DFT results

- O vacancy in a stack of monoclinic HfO<sub>2</sub>(001) sandwiched between TiN(111) electrodes, in m-HfO<sub>2</sub>, 4.5 Å from the outermost atomic plane of the electrode at interface 1, coordinated by 3 Hf, 6.3×10¹³ cm⁻²: r²SCAN (remark: one site in one model; only its sign was checked against measurements) shift of the electron barrier (positive if the effective work function rises) -0.03 eV